- hexagonal Ag7Sn (space group P-6m2, No. 187): PBEsol total magnetic moment per atom 0.00 μ_B/atom
- ludwigite-type Cu2GaO2(BO3): r2SCANh ΔE_f -1.68 eV/atom
- monoclinic AgMg2InS4 (space group Cm, No. 8): r2SCAN average volume per atom 23.6 A^3/atom
- orthorhombic Mn14FeGa (space group Cmmm, No. 65): r2SCAN total magnetic moment per atom 0.49 μ_B/atom